Formula, Symmetry, Theory, Result
Sr2AsH, P21/c, r2SCAN+rVV10, C44 23.1 GPa; C55 25.1 GPa; C66 31.8 GPa; C15 5.6 GPa; C25 -5.3 GPa; C35 -0.4 GPa
O6 Pd1 Sr3 Zn1, "R-3c, no. 167", r2SCAN, C11 206 GPa; C12 80.6 GPa; C13 65.7 GPa; C33 250 GPa; C44 48.3 GPa; C14 0.8 GPa